DFT results

Crystal	Space group	Case	Theory	N–Ga bond length at the defect [Å]	net integrated spin magnetization [μ_B]
theta-Al2O3	C2/m	Ga on Al's site next to N on O's site, charge -1, at a 4-fold site of O, Cs symmetry	r²SCAN	1.810	0